monoclinic HfO$_2$ ($\bar{1}$11) surface after fluorination (18.3 × 10¹⁴ F atoms/cm²), surface O atom (bonded to 3 Hf; 3.2 Å below the adsorbate-free surface's top heavy atom) beside intact adsorbed SiH(NMe2)3, surface coverage 0.76 nm⁻² | r2SCAN ΔSCF on r2SCAN+rVV10 geometries (remark: its lab check passed, but had no case like this; the surface is metastable, as it has a lower form; a bond of the surface opens) | O 1s core ionization energy (relative to the vacuum level of the surface with no adsorbate, calibrated using one experimental peak): 537.46 eV | O 1s binding energy shift relative to the substrate peak: -0.38 eV | O 1s initial-state shift vs. the substrate line: -0.37 eV | final-state relaxation term in BE(O 1s) − BE(substrate O 1s): -0.01 eV
alpha-quartz SiO$_2$(0001) bearing 9.7 geminal silanol groups per square nanometer, surface O atom (bonded to 2 Si, and to C of the adsorbate; 1.4 Å below the adsorbate-free surface's top heavy atom) beside intact adsorbed CH2, surface coverage 0.70 nm⁻² | PBEsol ΔSCF on r2SCAN+rVV10 geometries (remark: its lab check passed, but had no case like this; at best metastable, as a reacted form is lower) | O 1s core ionization energy (relative to the vacuum level of the surface with no adsorbate, calibrated using one experimental peak): 540.13 eV | O 1s binding energy shift relative to the substrate peak: 2.15 eV